Calculated properties

crystal	space group	case	theory	result	experiment
monoclinic LiAgF4	No. 14	uniaxial [100] strain of +3%	PET-MAD-S 1.6+D3(BJ) (machine-learned potential)	volume 13 Å³/atom	-
hexagonal vanadium nitride (VN)	No. 194	(0001) biaxial strain, ε∥ = +1%, ε⊥ = 0	DFT-PBE	computed band gap 0.0 eV	unstrained VN (NaCl type, Fm-3m): band gap 0 eV (a metal, no gap)